Computed values

free-standing monolayer 1H-MoS₂ with a 21.8°, Mo-Mo-bonded 5-7 tilt boundary and one adsorbed Ru atom by RPBE on r²SCAN+rVV10 geometries (remark: not checked against measurements; assumes that the spin changes freely; leaving the opening costs more) -> permeation barrier across the sheet, referenced to the landing site 1.17 eV
Si(100)-(2×1), with one F on each dimer atom, one impact of a neutral 25 eV Ar atom, incident along the normal, aimed at a point 0.1 Å from the highest atom, which is F, on a line that passes 0.11 Å from F 1.5 Å above the top and 0.60 Å from Si at the top, slab at 0 K, depths below the host's highest atom, negative above it by r²SCAN molecular dynamics (remark: one trajectory, not a mean) -> projectile KE after 1.2 fs 25.01 eV, projectile KE after 7.1 fs 24.86 eV, projectile KE after 13.1 fs 22.85 eV, projectile KE after 19.9 fs 10.81 eV, projectile KE after 21.6 fs 7.23 eV, projectile KE after 47 fs 0.37 eV
the gas-phase ion-pair formation e⁻ + AgCl(N2) → AgCl⁻ + N2⁺ + e⁻ by ωB97M-V//ωB97X-D3(BJ) (remark: not checked against measurements; unsure, as CCSD(T) disagrees) -> thermochemical onset at 0 K 14.98 eV
reaction AgCl(N₂)(g) + e⁻ → AgCl⁺(g) + N₂(g) + 2e⁻ by CCSD(T)//ωB97X-D3(BJ) (remark: not checked against measurements) -> thermochemical onset at 0 K 10.47 eV
amorphous InGaZnO4, O atom (neighbours Ga at 1.85 Å (which has 4 O), Ga at 1.95 Å (5 O), Ga at 2.14 Å (6 O), In at 2.17 Å (6 O)), defect-free, quenched sample 5, 1 eV broadening, energy scale calibrated to ZnO's measured peak by LAK with a full core hole on r²SCAN geometries (remark: not checked against measurements; a learned potential made the glass) -> O K-edge XANES peak height (absolute cross section, peak 1 of 3) 1.17 Mb, O K-edge XANES peak height (absolute cross section, 2nd of 3 peaks) 0.98 Mb, oxygen K-edge X-ray absorption cross section at peak 3 of 3 0.72 Mb
TiSi₂ (Strukturbericht C54), (131) twin boundary, C on Si site, one solute atom per 0.73 nm², with a the shortest axis and c the longest by RPBE (remark: not checked against measurements; the solute relaxes over 1 Å off that site) -> ΔE_seg for the lowest-energy segregation site, bulk TiSi₂ substitutional reference (negative = attractive) -1.41 eV
gas-phase reaction GaH2(NiPr2) → GaH2(NHiPr) + propene by transition-state theory on r²SCAN-D4//PBE0-D3(BJ) (remark: not checked against measurements) -> log10(k∞/s⁻¹) at 200 °C -17.1, log10(k∞/s⁻¹) at 300 °C -11.7, log10(k∞/s⁻¹) at 400 °C -7.9
zincite (zinc(II) oxide), carbon incorporated on the oxygen sublattice, neutral, 2 unpaired electrons, 1e20 defects/cm³ by PBEsol (partly with r²SCAN force constants) + T-matrix and Boltzmann transport (remark: the same calculation in r2SCAN missed its lab check; leaves out scattering by the defect's spin or reorientation; the change in the bonds probably reaches beyond the atoms calculated; from a small supercell, whose images affect the defect strongly) -> mean phonon-defect scattering rate at 1.5 THz (mass perturbation only) 0.0031 ns⁻¹, mean phonon-defect scattering rate at 2 THz (mass perturbation only) 0.0095 ns⁻¹, mean phonon-defect scattering rate at 3 THz (mass perturbation only) 0.074 ns⁻¹, mean phonon-defect scattering rate at 4 THz (mass perturbation only) 0.062 ns⁻¹
beta-silicon nitride, interstitial platinum, charge +1, spin 1/2, about Ci symmetry, nucleus: Si with 4 N at 1.73 to 1.74 Å, 5.65 Å from the atom with the most spin, mean of 2 alike by PBEsol on HSE06 geometries (remark: the isotropic part lacks core polarization) -> isotropic hyperfine interaction with the ²⁹Si nucleus -0.78 MHz, anisotropic ²⁹Si hyperfine constant b (A∥ = a + 2b) -0.22 MHz
the gas-phase dissociative ionization e⁻ + C2F5CH=CH2 → CH2CHCF2CF2⁺ + F + 2 e⁻, parent molecule: 3,3,4,4,4-pentafluoro-1-butene by B2GP-PLYP-D3(BJ)//ωB97X-D3(BJ) (remark: this method's mean absolute error is over its lab check's limit) -> thermochemical onset at 0 K 13.60 eV
reaction CH3CH2CH* → CH3CH2C* + H* on Si-terminated ZrSi2(021) (axes c < a < b) by r²SCAN+rVV10//rev-vdW-DF2 (remark: not checked against measurements) -> reaction energy at infinite separation of the adsorbed species -0.38 eV
copper dialuminide (3 1 0) in I4/mcm, outer planes as cut: Al/Al/Al/Al at depths of 0.0/0.1/1.3/1.4 Å, axes: 6.0 × 6.0 × 4.9 Å by RPBE//rev-vdW-DF2 (remark: not checked against measurements) -> surface energy per unit area (at mid-range chemical potentials) 1.1 J m-2
aqueous conversion of [Bi(C2H8N2)(H2O)5]³⁺ (capped trigonal prismatic, singlet, ligand bound by 2 amine N) to [Bi(C2H9N2)(OH)(H2O)5]³⁺ (pentagonal bipyramidal, singlet, ligand bound by 1 amine N, protonated at amine N), balanced by liquid water; ligand, in any protonation state: ethylenediamine by ωB97M-V/SMD//B3LYP-D4 with 12 explicit outer waters and a learned potential's vibrations (remark: not checked against measurements; unsure by about 10 kJ/mol) -> ΔG°(25 °C) 10.0 kJ/mol
amorphous In-Ga-O with In:Ga = 1:1, O atom (bonded to 3 In and 1 Ga; to 2 In and 1 Ga without the defect; 3.92 Å from the defect) at an O vacancy (charge +2; the missing O was bonded to 2 In and 1 Ga; nearest metals In at 2.1 Å, In at 2.4 Å, Ga at 2.6 Å, Ga at 3.6 Å and In at 3.7 Å) by r2SCAN (remark: such values missed their lab check; a learned potential made the glass; includes a lasting rearrangement of the glass) -> C_Q (e²qQ/h) of ¹⁷O -1.72 MHz, electric field gradient asymmetry parameter 0.84
H-covered NiAl(110) at a coverage of 17.3 H atoms/nm², starting from the clean surface, removal of one surface atom as Ni(g), 0.92 nm² cell by r²SCAN+rVV10 (remark: not checked against measurements; an upper bound) -> lowest removal energy found among the sites, with any ligands supplied by the surface 5.55 eV
pair of neutral Si and V atoms in vacuum, lowest electronic state found, positive if the V end is positive by scalar-relativistic r²SCAN -> permanent dipole moment (PDM) at R = 1.6 Å 1.50 D, permanent dipole moment (PDM) at R = 1.8 Å 2.31 D, permanent dipole moment (PDM) at R = 2 Å 2.90 D
Li₃Pb in Fm3̄m, r2SCAN structure by LAK -> Sharvin conductance per unit area through the (001) plane 0.578 ×10¹⁵ S/m², Sharvin conductance per unit area through the (110) plane 0.586 ×10¹⁵ S/m², Sharvin conductance per unit area through the (111) plane 0.592 ×10¹⁵ S/m²
Pca2_1 ZrO₂ (111) slab in vacuum (2 cation layers), polar axis c, with 4 H2O taken up on each face and 1 × (H⁺ taken off on the positive face and H⁺ added on the negative face) per 46 Å² cell by r²SCAN+rVV10 (remark: not checked against measurements) -> polar displacement in the middle of the film as a fraction of the bulk value, along the bulk displacement direction 107 %, in-plane cation–anion polar displacement magnitude δ∥ at the film center 0.250 Å, relative cation–anion displacement at the centre of the film (positive for cations shifted towards the positive surface) 0.183 Å
Si0.5Ge0.5(100)-(2×1), with one H on each dimer atom, then modified (H replaced by F: 3.3 per nm²), recoil ejection of SiF from the surface, kick along the outward normal to the group SiF as a whole, which has 3 Si-Ge bonds to the surface and whose Si lies 1.52 Å below the highest atom, 1.22 nm² cell at 0 K, one trajectory after a recoil of 7.502 eV by r²SCAN molecular dynamics -> upward displacement of the SiF after 10.3 fs 0.56 Å, upward displacement of the SiF after 20.8 fs 1.05 Å, upward displacement of the SiF after 32.8 fs 1.51 Å, upward displacement of the SiF after 47.8 fs 2.00 Å, upward displacement of the SiF after 65.8 fs 2.53 Å, upward displacement of the SiF after 85.3 fs 3.02 Å
HF-adsorbed MgO(100) (surface density 5.7 HF nm⁻², no preadsorbed species), removal of one surface atom as H2O(g), 1.41 nm² cell by rev-vdW-DF2//r²SCAN+rVV10 (remark: not checked against measurements; a rebuilt layer, which a real surface needn't reach; an upper bound) -> lowest removal energy found among the sites, with any ligands supplied by the surface 3.45 eV
dehydrated surface of amorphous SiO₂ bearing strained, exposed Si centers and 1.4 free OH groups per square nanometer, Ge2H6 adsorbed, 1.45 nm² cell by r²SCAN+rVV10 (remark: one patch of a glass that a learned potential made; the slab has a lower form) -> change in the cell's dipole moment on adsorption (positive if its positive end points outward) 0.08 e Å, ZPE correction to E_ads 0.03 eV, entropy of adsorption in the harmonic approximation at 250 °C and 1 bar -151 J/(mol K)
ordered Ga₀.₁₂₅Al₀.₈₇₅N in Cm, chromium incorporated on the gallium sublattice, an ordered alloy by DD-RSH-CAM -> closest chromium–nitrogen distance, charge state -2 2.15 Å, Cr off-site displacement, q = -2 0.08 Å
a-InGaZnO (In:Ga:Zn = 4:2:3), Zn atom (neighbours O at 1.98, 2.00 and 2.12 Å; H at 1.62 Å; nearest metal In at 3.02 Å; 1.62 Å from the defect) at an O vacancy holding one H (charge +1; as H on metal; the missing O was bonded to 3 In and 1 Zn; nearest metals In at 1.9 Å, Zn at 2.0 Å, In at 2.5 Å, In at 3.1 Å and Zn at 3.5 Å) by r2SCAN (remark: not checked against measurements; a learned potential made the glass; without the cell's charged background, about 0.2 eV higher per unit of positive charge; with the core hole its sign may differ) -> initial-state Zn 1s binding energy relative to the average for zinc in the defect-free film 0.85 eV, initial-state zinc 1s core-electron binding energy minus that of the same atom without the defect 0.47 eV
polar orthorhombic (Pca21) ZrO2 with N on 3.12% of the anion sites and H on 3.12% of the anion sites, stress-free, Zr32O60N2H2 cell by r²SCAN+rVV10 -> effective coordination number around H 2.9, average bond length of H 2.206 Å
gas-phase ion-pair formation e⁻ + Hf(NMe2)(OEt) → Hf(OEt)⁺ + NMe2⁻ + e⁻ by PBE0-D3(BJ)//ωB97X-D3(BJ) (remark: not checked against measurements) -> thermochemical onset at 0 K 9.41 eV
addition channel of the gas-phase MoO₂F₂ + Si₂H₆ reaction leading to Mo(SiH₃O)₂F₂ by CCSD(T)//ωB97X-D3(BJ) (remark: not checked against measurements) -> ΔH of reaction at 298 K -101.2 kJ/mol
a-InGaZnO (In:Ga:Zn = 1:1:4), O atom (neighbours Zn at 1.98 Å (which has 4 O), Zn at 1.98 Å (4 O), Zn at 2.04 Å (5 O), In at 2.27 Å (6 O)), defect-free, quenched sample 4, 1 eV broadening, energy scale calibrated to ZnO's measured peak by r²SCAN with half a core hole (remark: not checked against measurements; a learned potential made the glass) -> O K-edge XANES peak height (absolute cross section, peak 1 of 3) 1.11 Mb, O K-edge XANES peak height (absolute cross section, 2nd of 3 peaks) 1.09 Mb, oxygen K-edge X-ray absorption cross section at peak 3 of 3 0.72 Mb
SnO₂ (P42/mnm) heavily doped with P to 1.7×10²¹ cm⁻³ (6.25% substitution of Sn), periodic array of neutral dopants, at the undoped r2SCAN lattice, no spin-orbit coupling by HSE06 on r²SCAN geometries (remark: this method missed its lab check) -> theoretical bandgap shift of the undoped host with the same number of added electrons and a uniform compensating background -0.156 eV, increase in the absorption threshold energy on adding the same number of electrons to the undoped host in jellium 1.752 eV, optical effective mass m*_opt of the dopant-free host with as many extra electrons and a uniform neutralizing background 0.418 mₑ, unscreened plasma energy ħω_p of the undoped host at the same electron density in jellium 2.38 eV
aqueous hydrolysis step [Al(C₁₀H₁₂N₂O₈)]⁻ + H₂O → [Al(C₁₀H₁₂N₂O₈)(OH)]²⁻ + H⁺, ligand, in any protonation state: ethylenediaminetetraacetate by r²SCAN-D4/SMD//B3LYP-D4 with no outer waters and a literature proton hydration energy (remark: the same calculation in ωB97M-V/SMD missed its lab check; the method's mean absolute error on like measurements is 4.0 log units) -> acid dissociation constant (pKa) at 25 °C 12.6
aqueous cleavage of the Si-N bond of SiF3-NHSiH3 (a cluster model of silicon nitride) by water (helped by NH4⁺), 3 further explicit waters, etchant at 1 mol/L, associative path by ωB97M-V/SMD//B3LYP-D4 (remark: this method missed its lab check) -> electronic energy of the third intermediate (an adduct) with respect to the isolated reactants -83.7 kJ/mol, electronic energy change from the isolated reactants to the product complex -114.6 kJ/mol
anatase cell of 8 TiO₂ units in which zinc replaces 1 of the titanium atoms and 1 oxygen atom is missing, lowest arrangement found, stress-free, space group Cm, the ideal anatase cell's axes a ≤ b by r²SCAN+rVV10 (remark: this method missed its lab check; the cell is polar, so this may be a frozen ferroelectric's response) -> polar soft-mode frequency ωSM along a 176 cm^-1, soft-mode wavenumber along b 47 cm^-1, frequency of the c-polarised soft phonon 280 cm^-1, fractional soft-mode contribution to ε_ion along a 0.18, relative weight of the soft mode in the phonon part of the permittivity (E ∥ b) 0.12, fractional soft-mode contribution to ε_ion along c 0.14
reaction TaCl(NH₂)(g) + e⁻ → Ta(NH₂)⁻(g) + Cl(g) by r²SCAN-D4//ωB97X-D3(BJ) (remark: not checked against measurements; a ground state's spin is unsure) -> thermochemical onset at 0 K 4.89 eV